[PBEsol ΔSCF on r2SCAN+rVV10 geometries] clean GaAs(110) surface, O atom (bonded to H and C, and to Ga of the surface) of intact adsorbed MeOH, adsorption density 0.74 nm⁻² (remark: its lab check passed, but had no case like this): O 1s XPS binding energy referred to the vacuum level of the surface before adsorption and calibrated to a single measured peak = 538.52 eV
[rev-vdW-DF2] cyclo[CH(SiCl3)CHCHCHCH] adsorbed on Si-terminated C49-TiSi2(021) (axes a < c < b): nearest surface Si distance from adsorbate C = 2.00 Å, maximum Cl–Si bond distance in the adsorbate = 2.06 Å, intramolecular Si–C bond length of the adsorbed species = 1.88 Å, longest C-C bond length in the adsorbate = 1.55 Å
[PBE0-D3(BJ) on r2SCAN+rVV10 geometries] InGaZnO4 glass, over 5 realizations of a 105-atom cell (remark: a learned potential made the glass): calculated median electronic gap at k = 0 including band tails = 3.34 eV
[RPBE//rev-vdW-DF2] the reaction CH3CH2CH3* → CH3CH2CH2* + H* on Si-terminated CoSi2(111) (remark: the reactant is unbound in this method, so this means little): barrier height from the adsorbed reactant to the transition state = 1.44 eV
[PBEsol on r2SCAN geometries] substitutional Si on the Ta site in amorphous Ta4N5, avg. over sites (remark: not checked against measurements; a learned potential made the glass; some hops differ from the host atom's; sites were chosen for an easy hop of the host's atom): dopant–vacancy pair binding energy, adjacent Ta vacancy, positive if attractive = 0.30 eV, ΔEa vs Ta self-diffusion, vacancy hop (barrier difference − binding) = -0.62 eV
[r2SCAN+rVV10] CO2 adsorbed on a free monolayer of h-BN, coverage 0.74 per nm², intact: minimum nonbonded C(ads)···N(surf) distance = 3.10 Å, largest change in d(C–O) from the free to the adsorbed molecule = 0.001 Å
[HSE06-D3(BJ)//r2SCAN+rVV10] clean Ge(100)-p(2×2) with buckled dimers, reaction B2H6 → B2H5* + H*, A = 1.28 nm² per cell (remark: not checked against measurements; other bonds change too): ΔE_rxn (separated reactants → adsorbed products) = -1.31 eV
[harmonic transition-state theory on rev-vdW-DF2] decomposition of surface-bound CH3NHC to surface-bound CH2NHC and hydrogen adatom on Ir(111) (remark: this method missed its lab check on barriers): log₁₀ of the forward rate constant kf (s⁻¹) at 200 °C = 2.4, log₁₀ of the forward rate constant kf (s⁻¹) at 300 °C = 4.0, log₁₀ of the forward rate constant kf (s⁻¹) at 400 °C = 5.1, log10 kb (s⁻¹ per site, unit coverages) at 300 °C = 8.2